DFT results

1. YSc₂AlC in P4/mmm, No. 123, zirconium substitutional on yttrium, site fraction 1/8: r2SCAN meta-GGA unit-cell parameter a 4.532 angstrom, c lattice constant 4.800 angstrom, average of the 2 shortest interatomic distances from the doping site 2.293 angstrom, per-atom volume change ΔV/V0 -1.204 %
2. In₃Ga₃S₂Te₄ in Cm, No. 8: HSE06+D3 unit-cell parameter a 18.81 angstrom, length of lattice vector b 4.008 angstrom, c lattice constant 10.37 angstrom, ρ_calc 5.008 g/cm^3, ⟨dNN⟩ 2.582 angstrom, β (conventional cell) 106.8 degrees